Simulation summary

| crystal | space group | case | method | ΔHf [eV/atom] | measured |
|---|---|---|---|---|---|
| triclinic Gd₄Hf₃O₁₂ | P1̄ | - | r2SCAN meta-GGA | -3.8 | - |
| cinnabar-type mercuric oxide | - | - | r2SCAN+rVV10 | -0.4 | formation enthalpy -89.54 kJ/mol, or -0.464 eV/atom (red hexagonal) |
| hexagonal In₂Ta₃Se₆ | P6̄m2 | - | r2SCAN+rVV10 | -0.8 | - |
| Ca3GeO0.25N0.75 | Pm-3m | random alloy | r2SCAN meta-GGA | -1.1 | - |
| monoclinic CoTeCl | C2/m | - | r2SCAN+rVV10 | -0.5 | - |
| Lu₀.₂₅Gd₀.₇₅TaO₄ | P2/c | random-alloy phase | r2SCAN meta-GGA | -3.5 | - |
| ZnSnSb₁.₂₅P₀.₇₅ | I4̄2d | random-alloy phase | r2SCAN+rVV10 | -0.1 | - |
| rock-salt zirconium carbide | Fm3̄m | - | r2SCAN meta-GGA | -1.0 | formation enthalpy -1.02 eV/atom (cubic) |
| monoclinic BaPt₂P₃ | P2₁/c | - | r2SCAN meta-GGA | -1.0 | - |
| orthorhombic Y₃GaS₆ | Cmc2₁ | - | r2SCAN meta-GGA | -2.0 | - |
| Nb3SiGa | P4/mbm | random alloy | r2SCAN meta-GGA | -0.6 | - |
| BaAgP0.733Sb0.267 | P63/mmc | random alloy | r2SCAN+rVV10 | -0.9 | - |
| A-site-ordered perovskite SrCu₃Fe₄O₁₂ | - | - | r2SCAN meta-GGA | -1.4 | - |
| orthorhombic KTl₂NbO₄ | Pmn2₁ | - | r2SCAN+rVV10 | -1.9 | - |
| MoOF2 | Immm | - | r2SCAN+U+rVV10 | -2.4 | - |
| BaMo₀.₂₅Zr₀.₇₅O₃ | Pm3̄m | random-alloy phase | r2SCAN+U | -3.4 | - |
| Cu0.746Rh0.254 | Fm-3m | random alloy | r2SCAN meta-GGA | 0.0 | - |
| monoclinic MgNi₄O₅(O₂)₂ | P2/c | - | r2SCAN meta-GGA | -0.9 | - |
| tetragonal Cu₄O₃ | I4₁/amd | - | r2SCAN meta-GGA | -0.6 | - |
| Ir₀.₂₅₄Rh₀.₇₄₆ | Fm3̄m | random-alloy phase | r2SCAN meta-GGA | 0.0 | - |
| SrMg2Sb1.476As0.524 | P-3m1 | random alloy | r2SCAN+rVV10 | -1.0 | - |
| CaV₀.₇₅Sn₀.₂₅O₃ | Pnma | random-alloy phase | r2SCAN+U | -2.8 | - |
| rhombohedral Zr₅C₄O | R3̄m | - | r2SCAN meta-GGA | -1.4 | - |
| monoclinic Pd₃Te₄ | C2/m | - | r2SCAN meta-GGA | -0.3 | - |
| cubic ZnMo₂O₄ | Fd3̄m | - | r2SCAN+U | -1.9 | - |